DFT results

Pb4MnS2Te3 (C2/m) by PBEsol → largest spin moment on one atom 4.192 μB
zinc-blende AlP (F-43m), -1.2% biaxial strain in the (110) plane by GFN1-xTB (tight binding) → energy relative to the unstrained cell 2.746 meV/atom, mean in-plane stress, positive in tension -1.742 GPa
InAlSb₂ (R3m) by revPBE (remark: doubtful: it includes the strain energy of another functional's geometry) → formation energy -0.16 eV per atom
In₂GaAlO₆ (R3) by PBE → electron effective mass 0.23 electron masses